First-principles data

Task: estimate the r2SCAN+rVV10 result for Y2SiO5(20-1) (C2/c) with a MgAg(110) (Pm-3m) overlayer (remark: this method failed a lab check: work of separation).
Answer: work of separation 1.06 J/m²

Task: estimate the r2SCAN+rVV10 with HSE06 band edges result for Rb2Se3(110) (Cmc2_1)/GaAs(111)B (F-43m), lattice match 2.
Answer: valence offset (film less substrate) -1.05 eV and conduction offset (film less substrate) -0.809 eV

Q: What does r2SCAN+rVV10 with HSE06 band edges give for P63/mmc Mg(10-11) on P4/nmm LaCuOS(101) (remark: this method failed a lab check: a barrier's change between two metals on one substrate)?
A: The electron barrier is 0.908 eV and the hole barrier is 1.95 eV.

Task: estimate the r2SCAN+rVV10 with HSE06 band edges result for a TaAs(101) (I4_1md) contact to CsICl2(11-20) (R-3m) (remark: this method failed a lab check: a barrier's change between two metals on one substrate).
Answer: electron barrier 1.20 eV and hole barrier 2.01 eV

Q: What does r2SCAN with HSE06 band edges give for IrO2 in contact with Si(110) (remark: this method failed a lab check: a barrier's change between two nitrides or other such compounds on Si or Ge)?
A: The electron barrier is 0.360 eV and the hole barrier is 0.759 eV.

Q: What does r2SCAN+rVV10 give for MoTe2(0001) (P6_3/mmc) with an As2Te3(001) (C2/m) overlayer?
A: The work of separation is 0.288 J/m², the shortest distance across is 3.42 Å and the interface dipole is 0.133 eV.

Task: estimate the r2SCAN+rVV10 result for Fm-3m PbS(111) on R-3m GaGeTe(0001).
Answer: work of separation 0.250 J/m², shortest distance across 3.76 Å and interface dipole -0.157 eV

Task: estimate the r2SCAN+rVV10 result for I4/mmm In(101) on P-3m1 Ti2O(0001), fit 4.
Answer: work of separation 2.65 J/m², shortest distance across 2.87 Å and contact potential -0.712 eV

Q: What does r2SCAN+rVV10 with HSE06 band edges give for a Cu(110) (Fm-3m) contact to BaTiO3(11-20) (R3m) (remark: this method failed a lab check: a barrier's change between two metals on one substrate)?
A: The electron barrier is 0.211 eV and the hole barrier is 3.46 eV.

Q: What does r2SCAN+rVV10 give for BeO(10-10) (P6_3mc) with a PtIn2(111) (Fm-3m) overlayer?
A: The shortest distance across is 2.36 Å and the interface dipole is 0.488 eV.

Q: What does r2SCAN+rVV10 give for Mo(110) (Im-3m) with a SmRh(110) (Pm-3m) overlayer, lattice match 2?
A: The work of separation is 3.35 J/m², the shortest distance across is 2.48 Å and the contact potential is -1.17 eV.

Q: What does r2SCAN+rVV10 give for Cu2WS4(001) (I-42m) with a Ge(100) (Fd-3m) overlayer?
A: The work of separation is 0.588 J/m², the shortest distance across is 2.41 Å and the interface dipole is -0.178 eV.